The recoil ejection of O from the surface of initially bare cubic TaN(100), then modified (added O: 7.8 per nm²) (kick along the outward normal to the O atom, which has 2 O-Ta bonds to the surface and is outermost, 0.77 nm² cell at 0 K, one trajectory after a recoil of 11.1 eV) was studied in r²SCAN molecular dynamics, where its greatest force pulling the O back equals 5.77 eV/Å, its rise of the O at the greatest force equals 0.98 Å, its angle of its flight from the normal (as the O comes clear) equals 29 degrees, its kinetic energy of its lateral motion (as the O comes clear) equals 0.37 eV, its kinetic energy of the slab (as the O comes clear) equals 0.25 eV and its largest displacement in the slab (as the O comes clear) equals 0.19 Å.